r2SCAN predicts that an O atom (bonded to 3 In and 1 Ga; 3.03 Å from the defect) at interstitial H (charge -1; as a hydroxyl; nearest metals Ga at 2.4 Å, Ga at 2.4 Å, Ga at 2.6 Å, In at 2.9 Å and In at 3.1 Å) in amorphous oxide of In and Ga in the atomic ratio 1:1 (remark: not checked against measurements; a learned potential made the glass; it may ionize in a larger cell; metals trap two of the electrons, and in HSE06 such forms are almost never as stable as charge +1; includes a lasting rearrangement of the glass; without the cell's charged background, about 0.2 eV higher per unit of positive charge; with the core hole its sign may differ) has a ΔE$_{B}$(O 1s, initial state) with respect to the pristine-film O average of 0.20 eV and an initial-state contribution to the O 1s binding energy shift, referenced to the same atom with no defect present of 0.04 eV. ωB97M-V/SMD//B3LYP-D4 gives the aqueous cleavage of the Si-Si bond of Si(OH)3-SiH3 (a cluster model of silicon) by OH⁻ with N(CH3)4⁺ (3 further explicit waters, etchant at 1 mol/L, its parts already together, associative path) (remark: this method missed its lab check; the change with temperature is unreliable) a largest free energy barrier at 80 °C measured from the reactants or any preceding minimum of 51.3 kJ mol⁻¹ and a lg(k/s⁻¹) per bond from Eyring theory at 80 °C and c(preassociated etchant) = 1 mol/L of 5.3. HSE06 (relaxed in HSE06) gives a-In-Ga-Zn-O (In:Ga:Zn = 4:1:1) containing an O_i defect (where at net charge 0 the defect is a peroxide dumbbell, its two O ends bound to In at 2.22/2.30/2.30 Å and 2.16/2.17 Å respectively) (remark: a learned potential made the glass; not checked against measurements, and a related check on crystals missed; one site in one model; includes a lasting rearrangement of the glass) a charge-state transition level (0/-) under the CBM of 0.11 eV, a charge-state transition level (-/2-) under the CBM of 1.09 eV, a charge-state transition level (0/2-) referenced to the VBM of 1.59 eV, a charge-state transition level (0/-) referenced to the VBM of 2.08 eV and a charge-state transition level (-/2-) referenced to the VBM of 1.10 eV. r2SCAN gives an additional molybdenum atom in an amorphous SiBCN matrix containing 8% hydrogen (0 charge state, average over supercells) (remark: the glass is a bond-switching model; an electronic state is unsure) a Bader atomic charge of Mo at the TS of the hop of 1.27 e, a total magnetisation at the diffusion saddle point of 0.7 μB, a Mo nearest-neighbor distance at the top of the migration barrier of 1.84 Å and a saddle-point strain energy of the amorphous network during migration of 7.09 eV. r²SCAN+rVV10 predicts that the reaction GeH4(g) → GeH3* + H* (dissociative adsorption) at the two atoms of one dimer (bare Si and bare Si) on clean Si(001)-2×1 with a single P atom at the nearest non-bonded equivalent surface site (2.36 nm² surface cell) (remark: this method missed its lab check on barriers) has a surface reaction barrier from the adsorbed reactant, E$_{act}$ of 0.32 eV, an E$_{TS}$ relative to separated reactants of -0.08 eV and a reverse barrier height E$_{b}$,rev of 2.37 eV. HSE06-D3(BJ)//r²SCAN+rVV10 gives H2 adsorbed on a full inhibitor layer of aniline (bound by aniline + OH* → C6H6N* + H2O; 4.5 per nm²) on non-crystalline Al$_{2}$O$_{3}$ with 7.2 surface OH groups per square nanometer (1.11 nm² supercell) (remark: r2SCAN+rVV10 missed its lab check on layers' densities and losses; one patch of a glass that a learned potential made; the slab has a lower form) a molecular adsorption energy, E(surface + molecule) − E(surface) − E(molecule) of -0.07 eV. rev-vdW-DF2 predicts that an ordered monolayer of the phosphonic acid C12H11O3P (R-PO(OH)2 → RPO3H* + ½ H2, R = biphenyl-4-yl) on clean Cu(100) single-crystal surface (coverage 3.94 molecules nm⁻², 2 per surface cell) has an average number of bonds formed with the substrate of 3 per molecule and an average adsorbate–substrate bond length d(O–Cu) of 2.13 Å. r²SCAN+rVV10//rev-vdW-DF2 predicts that the surface reaction cyclo[CCCHCHCHCH](a) → CCHCHCHCHC(a) on the Ru(10-11) facet (remark: the same calculation in rev-vdW-DF2 missed its lab check) has an E$_{TS}$ − E$_{IS}$, with the adsorbed reactant as initial state of 1.32 eV.